Calculated properties

amorphous phase of La$_{2}$Si$_{2}$O$_{7}$, reaction Si-O + NH3 → Si-NH2 + H-O of one molecule with one Si-O bond, product state of a bond of 1.71 Å taken as typical, attacked Si having 4 O neighbours, leaving O having 2 Si and 1 La neighbours at 88° and 127° from the bond by r2SCAN+rVV10 (remark: a learned potential made the glass; other bonds change too) → Bader charge on Si at the site of attack 3.16 e, atoms-in-molecules (AIM) net charge of the leaving oxygen -1.51 e, Bader charge q of the N from the incoming molecule -1.62 e, transferred-H Bader charge 0.65 e
amorphous phase of Si$_{4}$O$_{5}$N$_{2}$, reaction Si-O + HCl → Si-Cl + H-O of one molecule with one Si-O bond, transition state for one representative 1.64 Å bond, attacked Si coordinated to 3 O and 1 N, leaving O coordinated to 2 Si at 117° to that bond by r2SCAN+rVV10 (remark: a learned potential made the glass) → Bader charge on Si at the site of attack 3.19 e, atoms-in-molecules (AIM) net charge of the leaving oxygen -1.57 e, Bader charge q of the Cl from the incoming molecule -0.65 e, transferred-H Bader charge 0.61 e
x = 1.75 composition of a-SiOₓ modeled by Si$_{40}$O$_{70}$, reaction Si-Si + HCl → Si-Cl + H-Si of one molecule with one Si-Si bond, at one 2.35 Å bond picked for a low transition state, with the attacked Si bonded to 3 O and 1 Si, and the leaving Si to 3 O and 1 Si at angles of 105°, 112° and 116° to the bond, with the molecule beside it, before it reacts by r2SCAN+rVV10 (remark: the glass is a bond-switching model) → Bader charge on Si at the site of attack 2.51 e, atoms-in-molecules (AIM) net charge of the leaving silicon 2.48 e, Bader charge q of the Cl from the incoming molecule -0.35 e, transferred-H Bader charge 0.35 e
amorphous silicon oxycarbide with 9% C and no H (modelled as Si42C10O64), reaction Si-C + CH3OH → Si-OCH3 + H-C of one molecule with one Si-C bond, at one 1.92 Å bond picked as typical, with the attacked Si bonded to 2 O and 2 C, and the leaving C to 4 Si at angles of 100°, 110° and 113° to the bond, before the molecule comes by r2SCAN+rVV10 (remark: the glass is a bond-switching model) → Bader charge on Si at the site of attack 3.01 e, atoms-in-molecules (AIM) net charge of the leaving carbon -2.66 e